First-principles data

We ran r2SCAN ΔSCF on r2SCAN+rVV10 geometries on a surface Au atom (bonded to 9 Au, and to Mo of the adsorbate; level with the adsorbate-free surface's top heavy atom; one of 2 alike) beside the adsorbed product of the step MoO2Cl2 → MoO2Cl* + Cl* on bare (111)-oriented gold surface (coverage 0.86 per nm²) (remark: its lab check passed, but had no case like this; the real surface's full reconstruction is left out; the product may have lower forms) and found that its Au 4f7/2 binding energy (referenced to the Fermi level, calibrated to one measured line) is 83.69 eV, its Au 4f7/2 CLS relative to the substrate component is -0.25 eV, its Au 4f7/2 XPS shift due to initial-state effects, measured from the substrate's own peak is -0.20 eV and its Au 4f7/2 XPS shift due to final-state effects, measured from the substrate's own peak is -0.05 eV.